Computed values

compound  system  functional  result
the transition state of the gas-phase insertion Ti(CH3)2Cp2 + SiCl2 → Ti(SiCl2CH3)(CH3)Cp2  singlet path  ωB97X-D3(BJ)  r(Ti–C) for the bond being broken 2.16 angstrom; Mayer bond order of the breaking Ti–C bond 1.05; Ti···Si separation in the nascent bond 3.89 angstrom; Mayer bond order of the incipient Ti···Si bond 0.08; Si···C separation in the nascent bond 3.14 angstrom; Mayer bond order of the incipient Si···C bond 0.08
transition state of the gas-phase silylation Ti(CH3)2Cp2 + SiH4 → Ti(SiH3)(CH3)2Cp + CpH  on the S = 0 spin surface  ωB97X-D3(BJ)  r(Ti–C) for the bond being broken 2.36 angstrom; Mayer bond order of the breaking Ti–C bond 1.65; r(H–Si) for the bond being broken 2.20 angstrom; Mayer bond order of the breaking H–Si bond 0.13; Ti···Si separation in the nascent bond 2.56 angstrom; Mayer bond order of the incipient Ti···Si bond 0.74
gas-phase ligand exchange Ti(CH3)2Cp2 + SiH3N(CH3)2 → Ti(N(CH3)2)(CH3)Cp2 + SiH3CH3  -  ωB97X-D3(BJ)  r(Ti–C) of the reacting bond in the first reactant 2.14 angstrom; Mayer bond order of the reacting Ti-C bond in the first reactant 1.11; Hirshfeld charge of Ti in the first reactant 0.34 e; second reactant's reacting Si–N bond length 1.72 angstrom; Mayer bond order in reactant 2 of the Si–N bond involved in the reaction 1.11; Hirshfeld (stockholder) charge of silicon in the second reactant 0.34 e